{"compound": "a-InGaZnO4 at a low density of 5.24 g/cm³", "system": "hydroxyl's O at interstitial H (charge -1; with two electrons trapped on metals)", "method": "HSE06 ΔSCF on r2SCAN geometries", "remark": "a learned potential made the glass; without the cell's charged background, about 0.2 eV higher per unit of positive charge; some sites may ionize in a larger cell; some sites aren't minima in HSE06; most sites include a lasting rearrangement of the glass; most sites are probably less stable than at charge +1", "O 1s core-level shift (CLS) averaged over 32 sites and referenced to the mean O binding energy in the defect-free film [eV]": 0.99, "O 1s core-level shift (CLS) from the mean O 1s BE of the defect-free film, minimum across 32 sites [eV]": 0.00, "O 1s BE shift vs. the defect-free film's O mean (highest of 32 sites) [eV]": 1.76, "O 1s core-level binding energy shift relative to the O average in the defect-free film, averaged over the 3 sites bonded to 1 Ga and 1 Zn [eV]": 1.20, "O 1s core-level binding energy shift relative to the O average in the defect-free film, averaged over the 6 sites bonded to 2 In and 1 Zn [eV]": 1.32, "O 1s BE shift vs. the defect-free film's O mean (average of the 3 sites with 3 In as bonded neighbors) [eV]": 1.19}